DFT results

compound; system; functional; remark; quadrupole coupling C_Q of ¹⁷O [MHz]
a-InGaZnO4 at a low density of 5.24 g/cm³; "O atom (bonded to 1 Ga and 2 Zn; to 2 Ga and 1 Zn without the defect; 3.58 Å from the defect) at an O vacancy holding one H (charge -1; as H on metal; the missing O was bonded to 2 Ga and 1 Zn; nearest metals Ga at 1.7 Å, Ga at 1.8 Å, Zn at 3.1 Å, Zn at 3.3 Å and In at 3.4 Å)"; HSE06 on r2SCAN geometries; "such values missed their lab check; a learned potential made the glass; metals trap two of the electrons, and in HSE06 such forms are almost never as stable as charge +1"; 5.06